Simulation summary

[r2SCAN meta-GGA] HfTaN2 (R-3m): volume per atom = 11 Å^3/atom
[HSE06 hybrid DFT] BaSnGeSbAs (R3m): volume per atom = 30 Å^3/atom
[r2SCAN meta-GGA] Ag2In4Se7 (No. 5): volume per atom = 29 Å^3/atom
[r2SCAN meta-GGA] Tc7Ni (P-6m2): volume per atom = 14 Å^3/atom